formula  system  theory  core-level C 1s binding energy (from the Fermi level, calibrated to one measured line) [eV]
clean Co(0001)  C atom (bonded to H, O and 2 C) of intact adsorbed iPrOH, coverage 1.19 per nm²  r2SCAN ΔSCF on r2SCAN+rVV10 geometries  286.37